First-principles data

When AlSb (F-43m) with Te on 3.12% of the Sb sites (5.4×10²⁰ cm⁻³) (periodic array of neutral dopants, at the undoped r2SCAN+rVV10 lattice, no spin-orbit coupling) is calculated with LAK on r2SCAN geometries (remark: not checked against measurements), the zone-folding-corrected Fermi velocity ratio v_F(doped)/v_F(undoped band) is 0.97, the unfolded spectral weight at the Fermi wave vector k_F is 92 %, the Te band character at E_F is 4.3 % and the projected weight of the undoped band on the atom to be replaced, at the Fermi surface is 1.8 %.